Computed values

Crystal & Symmetry & Case & Functional & Remark & Result \\
\hline
Si$_{3}$N$_{4}$ & - & lattice N atom given an initial recoil energy, β-Si3N4 structure, on a threefold axis, bonded to 3 Si, 182-atom cell at 0 K, kicked about 3° off [-1010], 50° from pointing at a bonded neighbour, on a line that passes 1.3 Å from the Si atom 1.1 Å ahead & r2SCAN molecular dynamics & not checked against measurements; the damage lies in a narrow window, as a stronger kick left none & minimum recoil energy to leave any persistent lattice defect 13.7 eV; threshold displacement energy for Frenkel pair formation (not necessarily involving the struck atom) 21.6 eV \\
Si$_{32}$C$_{16}$O$_{48}$H$_{32}$ supercell representing OSG (SiCOH) with one CH$_{2}$ bridge per three oxygen bridges & - & reaction Si-C + NH3 → Si-NH2 + H-C of one molecule with one Si-C bond, at one 1.84 Å bond picked for a low product, with the attacked Si bonded to 3 O and 1 C, and the leaving C to 2 H and 2 Si at angles of 106°, 111° and 117° to the bond & PBE0-D3(BJ) on r2SCAN+rVV10 geometries & the same calculation in r2SCAN+rVV10 missed its lab check on reaction energies; the glass is a bond-switching model & net reaction energy E$_{rxn}$ (reference: molecule in vacuum and empty glass matrix, negative values favorable) -0.67 eV \\
oxygen vacancy near the a-HfO$_{2}$/a-InGaZnO$_{4}$ interface & - & 6.5 Å into the amorphous InGaZnO4 from interface 2, at a site bonded to 1 Ga + 1 In + 1 Zn & HISS & one site in one model; the glass itself may hold the carrier; a nearby site is lower; a lower state of another sort isn't counted; a lower structure may be missing; the same calculation in HSE06 missed its lab check & +2/0 trap level above the valence band edge of amorphous InGaZnO$_{4}$ 2.83 eV \\
SiC & P6$_{3}$mc & substitutional Se on the Si site at the (3,1) single Shockley stacking fault on the (0001) plane, 4H polytype, Zhdanov numbers counted towards the Si face, charge 0 & HSE06 on r2SCAN geometries (VASP) & not checked against measurements; a lower structure may be missing & segregation energy E$_{seg}$ from a cubic site in the bulk to the site nearest the stacking-fault plane (negative values indicate attraction) 0.105 eV; segregation energy E$_{seg}$ from the bulk cubic (k) site to the most favourable site near the fault (negative for binding) -0.061 eV \\
HfSiO$_{4}$ & I4$_{1}$/amd & Al-on-Si substitution (AlSi), charge 0, spin 1/2, about Cs symmetry, nucleus: Si with 4 O at 1.62 to 1.64 Å, 3.95 Å from the atom with the most spin & PBEsol on HSE06 geometries & a lower, rearranged state exists; the isotropic part lacks core polarization & isotropic part of the ²⁹Si hyperfine tensor 0.71 MHz; anisotropic HF interaction constant b for ²⁹Si (defined by A∥ = a + 2b) -0.13 MHz \\
monoclinic-phase HfO$_{2}$($\bar{1}$11) without adsorbates & - & one impact of a neutral 50 eV Ne atom, incident along the normal, aimed at a point 0.1 Å from the highest Hf atom, on a line that passes 1.69 Å from O at the top and 0.10 Å from Hf 0.9 Å below the top, slab at 0 K, at the moment of the greatest force on the projectile & r²SCAN & not checked against measurements; the pseudopotentials make the closest collision's repulsion too high; one trajectory, not a mean & potential energy V (zero for the slab at rest with the projectile far away) 45.12 eV \\
ZrO$_{2}$ on Al$_{2}$O$_{3}$ (both amorphous) & - & O atom (bonded to 3 Al at 1.78 to 1.84 Å; 3.4 Å from the defect's centre; 4.6 Å into the amorphous Al2O3 from the interface) at an O vacancy (charge +2; 5.2 Å into the amorphous Al2O3 from the interface) in a stack & HSE06 ΔSCF & atoms' shifts narrowly missed their lab check; one small model of the interface; includes a wider rearrangement of the stack; includes this model's interface dipole & O 1s binding energy shift relative to the average inside the defect-free amorphous ZrO$_{2}$ 2.07 eV \\
α-quartz SiO2 & P3221 & C on Si's site next to interstitial Li, charge -1, C1 symmetry & PBEsol at r2SCAN's lattice & - & average distance between the defect C atom and 2 neighboring O atoms 1.345 Å \\
surface-fluorinated α-Al$_{2}$O$_{3}$(0001), 15.3 F nm⁻² & - & ligand transfer F* + AlCl(CH3)2 → CH3* + AlFCl(CH3), which hands CH3 to a top Al atom (originally bonded to 3 O and 3 F), 1.37 nm² cell & rev-vdW-DF2//r2SCAN+rVV10 & not checked against measurements & energy of adsorption before the reaction step (negative if bound) -0.34 eV; reaction energy with the surface in its lowest-energy configuration found, separated reactants to separated products 0.93 eV \\
α-Ga$_{2}$O$_{3}$ & - & Sb-on-Ga substitution (SbGa), neutral, 1e20 defects/cm³ & PBEsol (partly with r2SCAN force constants) + T-matrix and Boltzmann transport & the same calculation in r2SCAN missed its lab check & mean phonon-defect scattering rate at 1.5 THz (mass perturbation only) 0.19 ns⁻¹; mean phonon-defect scattering rate at 2 THz (mass perturbation only) 0.79 ns⁻¹; mean phonon-defect scattering rate at 3 THz (mass perturbation only) 12 ns⁻¹; mean phonon-defect scattering rate at 4 THz (mass perturbation only) 31 ns⁻¹; mean phonon-defect scattering rate at 6 THz (mass perturbation only) 24 ns⁻¹; mean phonon-defect scattering rate at 8 THz (mass perturbation only) 21 ns⁻¹ \\
cleavage of the Si–Si bond in the Si cluster model Si(OH)$_{3}$-SiH$_{2}$OH by aqueous OH⁻ & - & 3 further explicit waters, etchant at 1 mol/L, associative path & DLPNO-CCSD(T)/CBS//B3LYP-D4 plus ωB97M-V/SMD solvation & this method missed its lab check & G(reactant complex) − G(separated reactants) at 25 °C -15.8 kJ mol⁻¹; Gibbs free energy of the first transition state (Si-O bond formation) relative to the separated reactants at 25 °C 33.9 kJ mol⁻¹; ΔG for forming the first intermediate, an adduct, from the separate reactants at 25 °C 6.2 kJ mol⁻¹; ΔG(separated reactants → TS2) for Si–Si bond cleavage at 25 °C 31.5 kJ mol⁻¹; free energy of intermediate 2, with the bond cleaved and a new group on the centre, relative to the isolated reactants at 25 °C -7.1 kJ mol⁻¹; free energy of the H-transfer transition state TS3 relative to the isolated reactants at 25 °C -9.7 kJ mol⁻¹ \\
wurtzite GaN & P6$_{3}$mc & Pd-on-Ga substitution (PdGa), net spin 3 μB at charge 0 and 2 μB at charge -1 & r²SCAN & from an extrapolated curve; such barriers missed their lab check, and real ones can be far lower & electron capture barrier E$_{b}$ (classical, CCD, initial charge state q = 0) 0.04 eV \\